Computed values

Ba₂Zn₂SiSn (space group No. 187), (112̄0) surface plane, 6.7 Å film; PBEsol; electronic density of states near the Fermi level (within about 0.2 eV): 0.672 states/eV per atom
ZrCoGe (space group P4/nmm), (001) surface, 19.2 Å film; LDA; electronic density of states near the Fermi level (within about 0.2 eV): 0.841 states/eV per atom
alpha-Cr; r2SCAN+rVV10; electronic density of states near the Fermi level (within about 0.2 eV): 0.599 states/eV per atom; mean Fermi velocity ⟨vF⟩: 5.658 10⁵ m/s
Sc3Hf2N4 (space group C2/m), (001) surface, 13.4 Å film; r2SCAN; electronic density of states near the Fermi level (within about 0.2 eV): 0.448 states/eV per atom
La2Fe2Al2C (space group C2/m); r2SCAN; electronic density of states near the Fermi level (within about 0.2 eV): 0.611 states/eV per atom
Ta₉Nb₂ (space group No. 12), (110) surface plane, 8.9 Å film; HSE12; electronic density of states near the Fermi level (within about 0.2 eV): 0.773 states/eV per atom
HfTiTe₄ (space group No. 74), (110) surface plane, 11.0 Å film; WC; electronic density of states near the Fermi level (within about 0.2 eV): 0.194 states/eV per atom
Ta5Mo (space group Cmmm), (010) surface, 20.8 Å film; LDA; electronic density of states near the Fermi level (within about 0.2 eV): 1.173 states/eV per atom
GdGa2 (space group P6/mmm); PBEsol; electronic density of states near the Fermi level (within about 0.2 eV): 0.476 states/eV per atom; mean Fermi velocity ⟨vF⟩: 5.160 10⁵ m/s; spin polarisation in the vicinity of the Fermi level: -18.83 %; highest spin moment of any atom: 7.070 Bohr magnetons
Sr₂Ag (space group No. 12); r2SCAN; electronic density of states near the Fermi level (within about 0.2 eV): 0.751 states/eV per atom
MgScIrNi (space group F-43m); HSE06; electronic density of states near the Fermi level (within about 0.2 eV): 0.287 states/eV per atom; mean Fermi velocity ⟨vF⟩: 5.149 10⁵ m/s
Rh2Co3 (space group R-3m), (10-11) surface, 11.2 Å film; r2SCAN; electronic density of states near the Fermi level (within about 0.2 eV): 0.957 states/eV per atom; spin polarisation in the vicinity of the Fermi level: -56.52 %; highest spin moment of any atom: 2.216 Bohr magnetons
Zr₂TiZn₃ (space group No. 123), (101) surface plane, 6.1 Å film; LDA; electronic density of states near the Fermi level (within about 0.2 eV): 1.369 states/eV per atom
RhPtPd₄ (space group No. 12), (001) surface plane, 12.6 Å film; r2SCAN+SOC; electronic density of states near the Fermi level (within about 0.2 eV): 1.969 states/eV per atom
Au4Sn2Bi3 (space group C2/m); PBEsol; electronic density of states near the Fermi level (within about 0.2 eV): 0.464 states/eV per atom
Ni5SiSe2 (space group I4/mmm), sheet, 1 layer; r2SCAN+D3(BJ); electronic density of states near the Fermi level (within about 0.2 eV): 0.563 states/eV per atom
Pd₃AgZn (space group No. 12), (001) surface plane, 21.1 Å film; PBEsol; electronic density of states near the Fermi level (within about 0.2 eV): 0.453 states/eV per atom
WP2 (space group C2/m), (010) surface, 6.3 Å film; PBEsol; electronic density of states near the Fermi level (within about 0.2 eV): 0.580 states/eV per atom
MgZr3Ti2 (space group P4/mmm), (110) surface, 8.5 Å film; HSE06; electronic density of states near the Fermi level (within about 0.2 eV): 0.995 states/eV per atom
AgAl₃ (space group No. 129), (110) surface plane, 10.2 Å film; PBEsol; electronic density of states near the Fermi level (within about 0.2 eV): 0.492 states/eV per atom
TiTaNbRh (space group No. 216), (110) surface plane, 8.9 Å film; GAM; electronic density of states near the Fermi level (within about 0.2 eV): 1.211 states/eV per atom
WRh5 (space group Amm2), (010) surface, 8.2 Å film; PBEsol; electronic density of states near the Fermi level (within about 0.2 eV): 1.328 states/eV per atom
V2GaC (space group R-3m), (11-20) surface, 8.7 Å film; BLYP; electronic density of states near the Fermi level (within about 0.2 eV): 0.710 states/eV per atom
Sc₃Ru₂Ir, (101̄0) slab, about 8 Å thick ({211} on the underlying cubic axes), with Co for the outermost Ir; PBEsol; electronic density of states near the Fermi level (within about 0.2 eV): 0.810 states/eV per atom; spin polarisation in the vicinity of the Fermi level: -18.17 %; highest spin moment of any atom: 0.603 Bohr magnetons
ZrTi₃Te₈ (space group No. 166), 2D sheet, 3 layers; LDA (remark: doubtful); electronic density of states near the Fermi level (within about 0.2 eV): 0.396 states/eV per atom
MgV5Ru6 (space group Immm), (001) surface, 18.9 Å film; r2SCAN+rVV10; electronic density of states near the Fermi level (within about 0.2 eV): 0.911 states/eV per atom
Fe₅Pt₂PdNi₂ (space group No. 123), (110) surface plane, 5.6 Å film; HSE06; electronic density of states near the Fermi level (within about 0.2 eV): 0.356 states/eV per atom; highest spin moment of any atom: 3.546 Bohr magnetons
MgAuZn2 (space group I-4m2); PBEsol; electronic density of states near the Fermi level (within about 0.2 eV): 0.245 states/eV per atom; mean Fermi velocity ⟨vF⟩: 10.79 10⁵ m/s; Hill-averaged shear modulus GH: 26.59 GPa; VRH Young's modulus: 72.85 GPa; single-crystal elastic constant C11: 118.8 GPa; single-crystal elastic constant C12: 73.87 GPa
MgCo₃Al₂ (space group No. 123), (110) surface plane, 6.1 Å film; r2SCAN; electronic density of states near the Fermi level (within about 0.2 eV): 0.314 states/eV per atom; spin polarisation in the vicinity of the Fermi level: -0.67 %; highest spin moment of any atom: 1.506 Bohr magnetons
Y₃Au₂Zn₃ (space group No. 63), (110) surface plane, 8.1 Å film; HSE06; electronic density of states near the Fermi level (within about 0.2 eV): 0.609 states/eV per atom
Mn₂CoZn (space group No. 216), (110) surface plane, 4.0 Å film; HSE06 (remark: doubtful); electronic density of states near the Fermi level (within about 0.2 eV): 0.396 states/eV per atom; spin polarisation in the vicinity of the Fermi level: -20.50 %
PrSn2 (space group Cmmm); SOGGA; electronic density of states near the Fermi level (within about 0.2 eV): 2.301 states/eV per atom; spin polarisation in the vicinity of the Fermi level: 76.84 %; highest spin moment of any atom: 1.965 Bohr magnetons